{"compound": "Co1 Pd1 Zn2", "space_group": "P4/mmm, tetragonal", "method": "r2SCAN+SOC", "orbital moments (spins along c, Co) [μB]": 0.065, "orbital moments (spins along a, Co) [μB]": 0.069}
{"compound": "Ag1 Mn1 Zn6", "space_group": "P4/mmm, tetragonal", "method": "r2SCAN", "electrons per atom (filled shells, Mn 3d)": 5.9, "band centre from the Fermi level (filled shells, Mn 3d) [eV]": -2.92, "electrons per atom (filled shells, Ag 4d)": 9.8, "band centre from the Fermi level (filled shells, Ag 4d) [eV]": -5.81, "electrons per atom (filled shells, Zn 3d)": 10, "band centre from the Fermi level (filled shells, Zn 3d) [eV]": -7.93}
{"compound": "Co1 Rh5 Sc6", "space_group": "Cmmm, orthorhombic", "method": "r2SCAN", "net magnetic moment [μB/atom]": 0.04}
{"compound": "Ga1 Mg14 Sn1", "space_group": "P4/mmm, tetragonal", "method": "r2SCAN", "electrons per atom (filled shells, Sn 5p)": 4.2, "band centre from the Fermi level (filled shells, Sn 5p) [eV]": -2.89}
{"compound": "NbRh6Zn5", "space_group": "Cmmm", "method": "r2SCAN", "reflectance (450 nm) [%]": 56, "reflectance (550 nm) [%]": 53, "reflectance (633 nm) [%]": 53, "reflectance (650 nm) [%]": 53}
{"compound": "Al2 O5 Sn1", "space_group": "Cmcm, orthorhombic", "method": "r2SCAN", "shear modulus [GPa]": 85.9, "Young's modulus [GPa]": 223, "Poisson ratio": 0.30, "density [g/cm³]": 4.79, "hydrostatic bulk modulus [GPa]": 186, "universal anisotropy index": 0.27}
{"compound": "copper(I) tetrafluoroborate", "space_group": "P21/c, monoclinic", "method": "r2SCAN", "r2SCAN gap without the coupling [eV]": 1.71}
{"compound": "Ag1 Al2 Cu1 Te4", "space_group": "I-42m, tetragonal", "method": "HSE06", "calculated least direct gap [eV]": 1.50, "calculated band gap with spin-orbit coupling [eV]": 1.28, "calculated least direct gap with spin-orbit coupling [eV]": 1.28}
{"compound": "Co2 La7 Zn2", "space_group": "Cmmm, orthorhombic", "method": "r2SCAN", "field gradient Vzz (Co) [×10²¹ V/m²]": -4.70, "field gradient's asymmetry (Co)": 0.51, "quadrupole coupling size (Co) [MHz]": 47.7, "highest NQR line (Co) [MHz]": 9.95, "field gradient Vzz (Zn) [×10²¹ V/m²]": 2.30, "field gradient's asymmetry (Zn)": 0.01}
{"compound": "Y2CoS", "space_group": "Cmcm", "method": "r2SCAN+SOC", "orbital moments (spins along c, Co) [μB]": 0.054, "orbital moments (spins along a, Co) [μB]": 0.056}
{"compound": "Br4 Ra1 Rb2", "space_group": "I-42d, tetragonal", "method": "r2SCAN+rVV10", "mean Bader basin volume (Rb) [Å³]": 27.7, "mean Bader basin volume (Ra) [Å³]": 32.0, "mean Bader basin volume (Br) [Å³]": 41.5}
{"compound": "Ga2 Mg5 Sn1", "space_group": "I4/mcm, tetragonal", "method": "r2SCAN", "mean Bader basin volume (Mg) [Å³]": 8.2, "mean Bader basin volume (Ga) [Å³]": 37.5, "mean Bader basin volume (Sn) [Å³]": 55.1}
{"compound": "Gd1 Ni1 P1", "space_group": "P63/mmc, hexagonal", "method": "r2SCAN", "interband ε2 (3 eV)": 7.9, "interband ε2 (5 eV)": 8.4}
{"compound": "CaBi2B4O10", "space_group": "P-1", "method": "r2SCAN", "electrons per atom (filled shells, Bi 6s)": 1.8, "band centre from the valence band top (filled shells, Bi 6s) [eV]": -7.89, "electrons per atom (filled shells, Bi 6p)": 1.3, "band centre from the valence band top (filled shells, Bi 6p) [eV]": -3.49, "electrons per atom (filled shells, B 2p)": 1.1, "band centre from the valence band top (filled shells, B 2p) [eV]": -5.31}
{"compound": "Al4 Cu2 Fe1", "space_group": "R-3m, rhombohedral", "method": "r2SCAN", "remark": "metallic, and in good metals electrons carry most of the heat", "bulk over shear modulus": 1.43, "longitudinal sound speed [km/s]": 6.83, "transverse sound speed [km/s]": 4.11, "mean sound speed [km/s]": 4.54, "Debye temperature [K]": 563, "minimum lattice thermal conductivity [W/(m K)]": 1.5}
{"compound": "In3 K3 O8 Pd1", "space_group": "R-3m, rhombohedral", "method": "r2SCAN", "mean Bader basin volume (K) [Å³]": 18.1, "mean Bader basin volume (Pd) [Å³]": 11.5, "mean Bader basin volume (In) [Å³]": 12.4, "mean Bader basin volume (O) [Å³]": 14.4}
{"compound": "CaZnPI", "space_group": "R-3m", "method": "r2SCAN+rVV10 shifted to the HSE06 gap", "calculated onset above band gap [eV]": 0.65, "onset of direct absorption at 10 per μm [eV]": 3.27, "direct absorption at 589 nm [per μm]": 0.017, "efficiency of an ideal solar cell 0.5 μm thick by direct absorption [%]": 8.3}
{"compound": "Ga1 Sn2 Sr8", "space_group": "C2/m, monoclinic", "method": "r2SCAN", "net magnetic moment [μB/atom]": 0.00}
{"compound": "La1 Mg6 Zn2", "space_group": "P4/mmm, tetragonal", "method": "r2SCAN", "mean Bader charge (La) [e]": 1.35, "mean Bader charge (Mg) [e]": 0.53, "mean Bader charge (Zn) [e]": -2.27}
{"compound": "Sn3SeS3", "space_group": "Cmcm", "method": "r2SCAN+rVV10", "shear modulus [GPa]": 21.2, "Young's modulus [GPa]": 54.8, "Poisson ratio": 0.30, "density [g/cm³]": 5.08, "hydrostatic bulk modulus [GPa]": 44.2, "universal anisotropy index": 2.1}
{"compound": "C5H6N4", "space_group": "P-1, triclinic", "method": "r2SCAN+rVV10", "elastic constant (C44) [GPa]": 7.2, "elastic constant (C55) [GPa]": 12.8, "elastic constant (C66) [GPa]": 9.2, "elastic constant (C14) [GPa]": 1.7, "elastic constant (C15) [GPa]": -3.5, "elastic constant (C16) [GPa]": -6.9}
{"compound": "Rh1 Y2 Zn1", "space_group": "Amm2, orthorhombic", "method": "r2SCAN", "unscreened plasma energy of free electrons [eV]": 3.34, "least unscreened plasma energy over polarisations [eV]": 2.82, "lowest plasmon [eV]": 13.02, "plasmonic quality −ε1/ε2 at 633 nm": 0.26, "sunlight absorbed by an opaque piece [%]": 38, "daylight through a 10 nm film [%]": 30}
{"compound": "Fe2 Pt1", "space_group": "P63/mmc, hexagonal", "method": "r2SCAN", "site moments (Pt) [μB]": 0.38}
{"compound": "O6 Sc1 Ta1 V2", "space_group": "R3, rhombohedral", "method": "r2SCAN+U", "gap slope with pressure [meV/GPa]": -15.3, "calculated gap slope with log volume [eV]": 2.74, "calculated least direct gap slope with log volume [eV]": 2.14, "log moment slope with log volume": 0.39, "hydrostatic bulk modulus [GPa]": 180}